Computed values

- SrLaCoO4 [I4mm]: r2SCAN+U mean Sr on-site force constant 139 N/m, mean La on-site force constant 202 N/m, mean Co on-site force constant 410 N/m, mean O on-site force constant 166 N/m